{"formula": "monoclinic V2O2(OH)3", "sg": "No. 8", "xc": "r2SCAN+U+rVV10", "average electron effective mass [m_e]": 7.50}
{"formula": "C7H4O2ClF", "sg": "P-1", "xc": "r2SCAN+rVV10", "average electron effective mass [m_e]": 5.20}
{"formula": "monoclinic CaBiO2Br", "sg": "No. 11", "xc": "r2SCAN meta-GGA", "average electron effective mass [m_e]": 0.99}
{"formula": "hexagonal calcium monosulfide", "sg": "No. 194", "xc": "r2SCAN meta-GGA", "average electron effective mass [m_e]": 0.54}
{"formula": "trigonal CaPbCr2O8", "sg": "No. 164", "xc": "r2SCAN meta-GGA", "average electron effective mass [m_e]": 1.80}
{"formula": "Rb2AgScI6", "sg": "Fm-3m", "xc": "r2SCAN+rVV10", "average electron effective mass [m_e]": 2.10}
{"formula": "S", "sg": "P3121", "xc": "r2SCAN+rVV10", "average electron effective mass [m_e]": 1.50}
{"formula": "monoclinic Rb2TlErF6", "sg": "No. 14", "xc": "r2SCAN meta-GGA", "average electron effective mass [m_e]": 1.50}
{"formula": "rhombohedral Rb4Dy3NpS8", "sg": "No. 166", "xc": "r2SCAN+rVV10", "average electron effective mass [m_e]": 0.54}
{"formula": "chalcopyrite BeSnN2", "xc": "r2SCAN meta-GGA", "average electron effective mass [m_e]": 0.22}
{"formula": "triclinic Li3Ni4FeO8", "sg": "No. 2", "xc": "r2SCAN+U", "average electron effective mass [m_e]": 2.30}
{"formula": "trigonal Ti3SBr6Cl", "sg": "No. 156", "xc": "r2SCAN+U+rVV10", "average electron effective mass [m_e]": 7.30}